| formula | case | method | remark | shortest Ir-Ir distance in the cluster [Å] | shortest distance to a surface N atom [Å] | Σq_Bader over the cluster atoms [e] | Hirshfeld net spin population N↑ − N↓ of the cluster [Bohr magnetons] | cluster–support adhesion energy, E_adh (gas-phase cluster fixed in the adsorbed geometry as reference, positive for binding) [eV] |
|---|---|---|---|---|---|---|---|---|
| 5-atom iridium cluster on the α-cristobalite SiO₂(101) surface functionalized with 4.9 NH₂ groups per nm² | lowest flat-lying form | r2SCAN+rVV10 | may include a change of the surface itself; the surface is metastable, as it has a lower form | 2.28 | 2.09 | -0.34 | 2.9 | 3.85 |